Computed values

Task: estimate the HSE06 on r2SCAN geometries result for a Ga atom (bonded to 4 O; 3.87 Å from the defect) at an O vacancy holding two H (charge 0; as two H on metals; the missing O was bonded to 2 In and 2 Zn; nearest metals In at 1.9 Å, In at 2.2 Å, Zn at 2.3 Å, Zn at 2.3 Å and Ga at 3.4 Å) in reduced-density amorphous InGaZnO4 (ρ = 5.24 g cm⁻³) (remark: such values missed their lab check; a learned potential made the glass).
Answer: quadrupole interaction constant C_Q of the ⁷¹Ga nucleus 19.0 MHz

Q: What does r²SCAN give for a Ga atom (bonded to 5 O; 2.67 Å from the defect) at an O vacancy (charge +2; the missing O was bonded to 3 Ga; nearest metals Ga at 2.2 Å, Ga at 2.4 Å, Ga at 2.7 Å, Ga at 3.4 Å and Ga at 3.5 Å) in Ga2O3 (amorphous) (remark: such values missed their lab check; a learned potential made the glass)?
A: The quadrupole interaction constant C_Q of the ⁷¹Ga nucleus is 19.0 MHz and the quadrupole asymmetry parameter η is 0.30.